1. AsBiSc₂Zr₂ (I4mm), Pb on the Bi site, site fraction 1/5: DFT (PBEsol) average DOS within approximately ±0.4 eV of the Fermi level 0.843 states/eV per atom
2. C₄Ta₃Zr (C2/m), W on the Ta site (site 1 of 2), W doping level: 8.33%: DFT (PBEsol) average DOS within approximately ±0.4 eV of the Fermi level 0.306 states/eV per atom
3. CuInMgPt (F4̄3m), Co on the Cu site, site fraction 1/8: MS-B86bl average DOS within approximately ±0.4 eV of the Fermi level 0.325 states/eV per atom, spin polarization P close to the Fermi level -4.09 %, net spin magnetization integrated over the cell 1.626 μB, maximum local spin moment 1.694 μB
4. MgRh₅Y₄ (P4/mmm): hybrid DFT (HSE06) average DOS within approximately ±0.4 eV of the Fermi level 0.298 states/eV per atom